First-principles data

Within DFT-r2SCAN, Au2BaGe (space group I-4m2) (remark: metallic, and in good metals electrons carry most of the heat) is found to have a bulk over shear modulus of 3.61, a longitudinal sound speed of 2.96 km/s, a transverse sound speed of 1.33 km/s, a mean sound speed of 1.50 km/s, a Debye temperature of 149 K and a minimum lattice thermal conductivity of 0.35 W/(m K).